crystal	symmetry	experiment	functional	remark	B/G	longitudinal speed of sound [km/s]	S-wave velocity VS [km/s]	average sound velocity [km/s]	θD [K]	minimum phonon thermal conductivity [W/m-K]
Mg3Pd2Au	P4/mmm	-	DFT (r2SCAN)	metallic, and in good metals electrons carry most of the heat	3.65	4.08	1.83	2.06	242	0.67
monoclinic Ho₂O₃	C2/m	Ho2O3 (Mn2O3 type, Ia-3): longitudinal speed of sound 5.139 km/s (polycrystal, 298 K, resonance), transverse speed of sound 2.793 km/s (polycrystal, 298 K, resonance), Debye temperature 376.9 K (polycrystal, 298 K, from elastic constants)	DFT (r2SCAN)	-	2.23	5.30	2.81	3.14	393	1.1
trigonal Zr₃Fe₈Al	P3m1	-	DFT (r2SCAN)	metallic, and in good metals electrons carry most of the heat	1.87	5.80	3.24	3.61	442	1.2
cubic Ba₂ScTeO₆	Fm-3m	-	DFT (r2SCAN)	metallic, and in good metals electrons carry most of the heat	1.61	6.46	3.77	4.18	511	1.3